- Sr-Rh-Ga compound Sr$_2$Rh$_2$Ga (space group C2/c): r2SCAN+rVV10 net magnetic moment μ 0.00 μB per atom
- Li8NbO6 (space group P-1): r2SCAN ρ$_{calc}$ 3.13 g/cc, E$_{compound}$ − E$_{competing}$ phases 57 meV per atom, cohesive energy of the solid 4.59 eV atom⁻¹
- La-Pd-Cu compound La$_2$PdCu$_5$ (space group P2$_1$/m), (102) slab: r2SCAN surface energy γ 1.17 J/m2
- Pd-Bi compound PdBi (space group P6$_3$/mmc): r2SCAN ΔH$_f$ -0.29 eV atom⁻¹
- HfTi3N (space group Pmn21): r2SCAN ΔH$_f$ -0.84 eV atom⁻¹
- Pd8OsSe15 (space group R3): r2SCAN+rVV10 net magnetic moment μ 0.00 μB per atom
- NaY(SO$_4$)$_2$ (sodium yttrium sulfate) (space group C2/m): r2SCAN+rVV10 ΔH$_f$ -2.25 eV atom⁻¹
- Au-Bi compound AuBi (space group P6$_3$/mmc): r2SCAN+rVV10 net magnetic moment μ 0.00 μB per atom